r2SCAN with half a core hole run on a-InGaZnO (In:Ga:Zn = 2:3:1), O atom (of those within 4 Å) whose 1s level changes most at an O vacancy (charge +2) (remark: such values missed their lab check; a learned potential made the glass; some sites include a lasting rearrangement of the glass) finished: O K-edge XANES onset at 0.25 Mb (mean of the 7 sites with 1 In and 2 Ga nearest neighbours, broadened by 1 eV, energy scale aligned to the measured ZnO peak) = 532.37 eV, ⟨E_onset⟩ of the O K edge (mean of 4 sites coordinated to 1 In + 2 Ga + 1 Zn, σ_abs = 0.25 Mb, broadening 1 eV, aligned to exp. ZnO peak) = 532.37 eV, centroid of the O K-edge X-ray absorption spectrum between 528 and 548 eV, broadened by 1 eV, aligned to the experimental peak of ZnO and averaged over 36 sites = 538.70 eV, O K-edge absorption centroid (528–548 eV, 1 eV broadening, calibrated to the measured ZnO peak, minimum over 36 sites) = 537.96 eV, spectral centre of mass of the O K-edge absorption (528 to 548 eV, 1 eV smearing, calibrated using the measured peak of ZnO, maximum among 36 sites) = 539.40 eV, 1-sigma spread of the intensity-weighted mean energy of the O K-edge absorption over 36 sites = 0.32 eV
r2SCAN with half a core hole run on amorphous Ga-Zn-O with Ga:Zn = 1:2, O atom (neighbours Ga at 1.82 Å (which has 4 O), Zn at 1.92 Å (4 O), Zn at 1.93 Å (4 O); 2.99 Å from the defect) at an O vacancy (charge 0; the missing O was bonded to 4 Zn; nearest metals Zn at 1.5 Å, Zn at 1.5 Å, Zn at 1.8 Å, Ga at 2.9 Å and Zn at 3.0 Å), broadening of 1 eV, energy axis shifted so the ZnO peak matches experiment (remark: such values missed their lab check; a learned potential made the glass) finished: oxygen K-edge photoabsorption onset (defined by σ reaching 0.25 Mb) = 532.13 eV, intensity-weighted mean energy of the O K-edge absorption (528–548 eV) = 538.99 eV, location of the 1st of 2 maxima in the O K-edge absorption cross-section = 537.0 eV, absorption peak position E_peak at the O K edge (peak 2 of 2) = 538.2 eV
LAK with a full core hole on r2SCAN geometries run on a-InGaZnO (In:Ga:Zn = 4:2:3), O atom (of a hydroxyl; neighbours Zn at 1.97 Å (which has 4 O), In at 2.11 Å (5 O); H at 0.967 Å; 0.97 Å from the defect) at interstitial H (charge +1; as a hydroxyl; nearest metals Zn at 2.5 Å, In at 2.6 Å, Ga at 2.6 Å, In at 3.3 Å and Ga at 3.4 Å), broadening of 1 eV, energy axis shifted so the ZnO peak matches experiment (remark: such values missed their lab check; a learned potential made the glass; includes a lasting rearrangement of the glass) finished: oxygen K-edge photoabsorption onset (defined by σ reaching 0.25 Mb) = 533.30 eV, intensity-weighted mean energy of the O K-edge absorption (528–548 eV) = 539.16 eV, location of the 1st of 2 maxima in the O K-edge absorption cross-section = 535.6 eV, absorption peak position E_peak at the O K edge (peak 2 of 2) = 542.6 eV
r2SCAN with half a core hole run on amorphous Ga-Zn-O with Ga:Zn = 5:1, O atom (neighbours Ga at 1.77 Å (which has 4 O), Ga at 1.79 Å (4 O)), quenched sample no. 2, free of defects, convolved with a 1 eV broadening function, energies calibrated on the observed peak of ZnO (remark: such values missed their lab check; a learned potential made the glass) finished: oxygen K-edge photoabsorption onset (defined by σ reaching 0.25 Mb) = 531.81 eV, intensity-weighted mean energy of the O K-edge absorption (528–548 eV) = 538.79 eV, location of the 1st of 3 maxima in the O K-edge absorption cross-section = 536.2 eV, absorption peak position E_peak at the O K edge (peak 2 of 3) = 538.4 eV, O K-edge absorption peak energy (3rd of 3 peaks) = 542.0 eV
r2SCAN with half a core hole run on amorphous Ga-Zn-O with Ga:Zn = 1:1, O atom (neighbours Ga at 1.79 Å (which has 4 O), Ga at 1.80 Å (4 O)), no defects, quench no. 8, restructured to lower energy, spectral broadening 1 eV, energy calibration based on the experimental peak position of ZnO (remark: such values missed their lab check; a learned potential made the glass) finished: oxygen K-edge photoabsorption onset (defined by σ reaching 0.25 Mb) = 531.64 eV, intensity-weighted mean energy of the O K-edge absorption (528–548 eV) = 538.91 eV, location of the 1st of 4 maxima in the O K-edge absorption cross-section = 534.7 eV, absorption peak position E_peak at the O K edge (peak 2 of 4) = 539.1 eV, O K-edge absorption peak energy (3rd of 4 peaks) = 544.7 eV, energy position of peak 4 of 4 in the O K-edge X-ray absorption near-edge structure = 547.1 eV
r2SCAN with half a core hole run on a-InGaZnO (In:Ga:Zn = 1:1:2), O atom (neighbours In at 2.09 Å (which has 5 O), In at 2.11 Å (6 O), In at 2.18 Å (5 O)), no defects, quench no. 7, restructured to lower energy, spectral broadening 1 eV, energy calibration based on the experimental peak position of ZnO (remark: such values missed their lab check; a learned potential made the glass) finished: oxygen K-edge photoabsorption onset (defined by σ reaching 0.25 Mb) = 530.84 eV, intensity-weighted mean energy of the O K-edge absorption (528–548 eV) = 538.34 eV, location of the 1st of 4 maxima in the O K-edge absorption cross-section = 532.6 eV, absorption peak position E_peak at the O K edge (peak 2 of 4) = 536.4 eV, O K-edge absorption peak energy (3rd of 4 peaks) = 539.5 eV, energy position of peak 4 of 4 in the O K-edge X-ray absorption near-edge structure = 541.1 eV
r2SCAN with half a core hole run on a-InGaZnO (In:Ga:Zn = 2:1:3), O atom (neighbours Zn at 2.01 Å (which has 4 O), In at 2.19 Å (6 O), In at 2.21 Å (6 O), In at 2.23 Å (6 O)), quenched sample no. 1, free of defects, convolved with a 1 eV broadening function, energies calibrated on the observed peak of ZnO (remark: such values missed their lab check; a learned potential made the glass) finished: oxygen K-edge photoabsorption onset (defined by σ reaching 0.25 Mb) = 531.64 eV, intensity-weighted mean energy of the O K-edge absorption (528–548 eV) = 538.23 eV, location of the 1st of 3 maxima in the O K-edge absorption cross-section = 533.0 eV, absorption peak position E_peak at the O K edge (peak 2 of 3) = 535.4 eV, O K-edge absorption peak energy (3rd of 3 peaks) = 538.5 eV
r2SCAN with a full core hole run on a-InGaZnO (In:Ga:Zn = 10:1:1), O atom (neighbours Zn at 2.02 Å (which has 4 O), In at 2.05 Å (5 O), In at 2.12 Å (6 O)), quenched sample no. 6, free of defects, convolved with a 1 eV broadening function, energies calibrated on the observed peak of ZnO (remark: such values missed their lab check; a learned potential made the glass) finished: oxygen K-edge photoabsorption onset (defined by σ reaching 0.25 Mb) = 531.22 eV, intensity-weighted mean energy of the O K-edge absorption (528–548 eV) = 538.40 eV, location of the 1st of 3 maxima in the O K-edge absorption cross-section = 532.9 eV, absorption peak position E_peak at the O K edge (peak 2 of 3) = 536.8 eV, O K-edge absorption peak energy (3rd of 3 peaks) = 540.3 eV
LAK with a full core hole on r2SCAN geometries run on a-InGaZnO (In:Ga:Zn = 3:2:1), O atom (neighbours Ga at 1.86 Å (which has 4 O), Zn at 1.92 Å (4 O), In at 2.15 Å (5 O); 2.91 Å from the defect) at an O vacancy (charge 0; the missing O was bonded to 3 In; nearest metals In at 1.7 Å, In at 2.0 Å, In at 2.3 Å, Ga at 3.0 Å and Ga at 3.5 Å), broadening of 1 eV, energy axis shifted so the ZnO peak matches experiment (remark: such values missed their lab check; a learned potential made the glass) finished: oxygen K-edge photoabsorption onset (defined by σ reaching 0.25 Mb) = 531.51 eV, intensity-weighted mean energy of the O K-edge absorption (528–548 eV) = 538.62 eV, location of the 1st of 3 maxima in the O K-edge absorption cross-section = 535.7 eV, absorption peak position E_peak at the O K edge (peak 2 of 3) = 542.1 eV, O K-edge absorption peak energy (3rd of 3 peaks) = 544.5 eV
r2SCAN with a full core hole run on amorphous In-Ga-O with In:Ga = 1:5, O atom (neighbours Ga at 1.86 Å (which has 4 O), Ga at 2.03 Å (5 O), Ga at 2.13 Å (5 O), Ga at 2.17 Å (5 O)), quenched sample no. 1, free of defects, convolved with a 1 eV broadening function, energies calibrated on the observed peak of ZnO (remark: such values missed their lab check; a learned potential made the glass) finished: oxygen K-edge photoabsorption onset (defined by σ reaching 0.25 Mb) = 532.81 eV, intensity-weighted mean energy of the O K-edge absorption (528–548 eV) = 538.72 eV, location of the 1st of 4 maxima in the O K-edge absorption cross-section = 534.5 eV, absorption peak position E_peak at the O K edge (peak 2 of 4) = 538.3 eV, O K-edge absorption peak energy (3rd of 4 peaks) = 540.8 eV, energy position of peak 4 of 4 in the O K-edge X-ray absorption near-edge structure = 546.0 eV
LAK with a full core hole on r2SCAN geometries run on amorphous In-Zn oxide (In:Zn = 5:1), mean spectrum of 8 random O atoms, defect-free, quenched sample 5, 1 eV broadening, energy scale calibrated to ZnO's measured peak (remark: such values missed their lab check; a learned potential made the glass) finished: oxygen K-edge photoabsorption onset (defined by σ reaching 0.25 Mb) = 531.34 eV, intensity-weighted mean energy of the O K-edge absorption (528–548 eV) = 538.31 eV, location of the 1st of 2 maxima in the O K-edge absorption cross-section = 533.5 eV, absorption peak position E_peak at the O K edge (peak 2 of 2) = 538.2 eV
r2SCAN with a full core hole run on amorphous In-Ga-Zn oxide (In:Ga:Zn = 2:1:2), O atom (neighbours Zn at 2.01 Å (which has 4 O), In at 2.03 Å (4 O), In at 2.10 Å (5 O)), defect-free, quenched sample 6, 1 eV broadening, energy scale calibrated to ZnO's measured peak (remark: such values missed their lab check; a learned potential made the glass) finished: oxygen K-edge photoabsorption onset (defined by σ reaching 0.25 Mb) = 530.98 eV, intensity-weighted mean energy of the O K-edge absorption (528–548 eV) = 538.44 eV, location of the 1st of 4 maxima in the O K-edge absorption cross-section = 532.2 eV, absorption peak position E_peak at the O K edge (peak 2 of 4) = 538.2 eV, O K-edge absorption peak energy (3rd of 4 peaks) = 543.6 eV, energy position of peak 4 of 4 in the O K-edge X-ray absorption near-edge structure = 546.6 eV
r2SCAN with half a core hole run on amorphous InGaZnO4 with a low mass density of 5.53 g cm⁻³, O atom (of a hydroxyl; neighbours In at 2.06 Å (which has 5 O), In at 2.10 Å (6 O); H at 0.988 Å; 0.99 Å from the defect) at interstitial H (charge +1; as a hydroxyl; nearest metals In at 2.6 Å, In at 2.6 Å, Ga at 2.8 Å, Zn at 3.1 Å and In at 3.1 Å), broadening of 1 eV, energy axis shifted so the ZnO peak matches experiment (remark: such values missed their lab check; a learned potential made the glass; includes a lasting rearrangement of the glass) finished: oxygen K-edge photoabsorption onset (defined by σ reaching 0.25 Mb) = 532.97 eV, intensity-weighted mean energy of the O K-edge absorption (528–548 eV) = 540.16 eV, location of the 1st of 3 maxima in the O K-edge absorption cross-section = 535.3 eV, absorption peak position E_peak at the O K edge (peak 2 of 3) = 540.7 eV, O K-edge absorption peak energy (3rd of 3 peaks) = 546.5 eV
LAK with a full core hole on r2SCAN geometries run on amorphous In-Ga-Zn oxide (In:Ga:Zn = 2:1:1), O atom (of a hydroxyl; neighbours Zn at 2.10 Å (which has 4 O), In at 2.21 Å (5 O), In at 2.28 Å (5 O); H at 1.007 Å; 1.01 Å from the defect) at interstitial H (charge +1; as a hydroxyl; nearest metals Ga at 2.5 Å, Zn at 2.6 Å, In at 2.7 Å, Zn at 2.8 Å and In at 3.0 Å), 1 eV broadening, energy scale calibrated to ZnO's measured peak (remark: such values missed their lab check; a learned potential made the glass; includes a lasting rearrangement of the glass) finished: oxygen K-edge photoabsorption onset (defined by σ reaching 0.25 Mb) = 532.86 eV, intensity-weighted mean energy of the O K-edge absorption (528–548 eV) = 539.58 eV, location of the 1st of 3 maxima in the O K-edge absorption cross-section = 534.2 eV, absorption peak position E_peak at the O K edge (peak 2 of 3) = 539.9 eV, O K-edge absorption peak energy (3rd of 3 peaks) = 545.9 eV
r2SCAN with a full core hole run on amorphous In2O3, O atom (neighbours In at 2.10 Å (which has 6 O), In at 2.24 Å (6 O), In at 2.31 Å (6 O), In at 2.31 Å (6 O)), quenched sample no. 5, free of defects, convolved with a 1 eV broadening function, energies calibrated on the observed peak of ZnO (remark: such values missed their lab check; a learned potential made the glass) finished: oxygen K-edge photoabsorption onset (defined by σ reaching 0.25 Mb) = 531.53 eV, intensity-weighted mean energy of the O K-edge absorption (528–548 eV) = 538.03 eV, location of the 1st of 2 maxima in the O K-edge absorption cross-section = 533.6 eV, absorption peak position E_peak at the O K edge (peak 2 of 2) = 537.2 eV
r2SCAN with a full core hole run on amorphous Ga-Zn-O with Ga:Zn = 1:5, O atom (neighbours Ga at 1.85 Å (which has 4 O), Zn at 1.93 Å (4 O), Zn at 1.96 Å (4 O); 3.1 Å from the defect) at an O vacancy (charge 0; the missing O was bonded to 4 Zn; nearest metals Zn at 1.6 Å, Zn at 1.7 Å, Zn at 1.9 Å, Zn at 2.4 Å and Zn at 3.1 Å), broadening of 1 eV, energy axis shifted so the ZnO peak matches experiment (remark: such values missed their lab check; a learned potential made the glass) finished: oxygen K-edge photoabsorption onset (defined by σ reaching 0.25 Mb) = 532.23 eV, intensity-weighted mean energy of the O K-edge absorption (528–548 eV) = 538.58 eV, location of the 1st of 2 maxima in the O K-edge absorption cross-section = 534.7 eV, absorption peak position E_peak at the O K edge (peak 2 of 2) = 545.7 eV